ReSnNb₂Se₈ [Cm], uniaxial strain ∥ [010]: +0.75% by rev-vdW-DF2 (remark: doubtful: the average over energy may be far from the value at the Fermi level itself, and can even change the other way) -> DOS within ~0.4 eV of E_F 0.426 states/eV per atom
Pd₇Zr₄Ge₆ [Im-3m] by optB86b-vdW -> DOS within ~0.4 eV of E_F 0.678 states/eV per atom
TiNb11 [Immm], at 4 GPa by GGA-PBEsol -> DOS within ~0.4 eV of E_F 1.399 states/eV per atom
RhCoTiSi [Cmmm], (001) in-plane biaxial strain of +1% by WC -> DOS within ~0.4 eV of E_F 0.659 states/eV per atom
CoRb₂F₄ [I4/mmm], ferromagnetic (001) sheets with alternating magnetization by r²SCAN (remark: doubtful: the run may have ended in a false, metastable or unconverged electronic or spin state) -> DOS within ~0.4 eV of E_F 0.401 states/eV per atom
GaZnRuMn [F-43m], UUDD spin arrangement by BEEF-vdW -> DOS within ~0.4 eV of E_F 0.738 states/eV per atom, largest on-site spin moment 3.038 Bohr magnetons, energy relative to the ferromagnetically initialized state 213.4 meV per Mn atom
Zr10Cu4InGa [Cmmm] by GGA-PBEsol -> DOS within ~0.4 eV of E_F 0.857 states/eV per atom
Cr₃Fe₂O₈ [R3m] by GGA-PBEsol -> DOS within ~0.4 eV of E_F 0.744 states/eV per atom, degree of spin polarisation around E_F 23.69 %, largest on-site spin moment 3.606 Bohr magnetons